{"formula": "CaAg2", "sg": "Imma", "case": "(112) surface plane", "xc": "r2SCAN", "surface energy σ [J m-2]": 0.81}